First-principles data

Si in Fd-3m, interstitial S at the Frank partial of interstitial type, Burgers vector 1/3⟨111⟩, line along ⟨110⟩, fault plane (111), core structure: 5/7 ring, with every atom fourfold, one defect per 15.4 Å of line by HSE06 on r2SCAN geometries (remark: the same calculation in r2SCAN missed its lab check) => binding energy to the dislocation (positive if they attract, Fermi level 0.19 eV above the valence band) 2.22 eV, binding energy to the dislocation (positive if they attract, Fermi level 0.8 eV above the valence band) 2.22 eV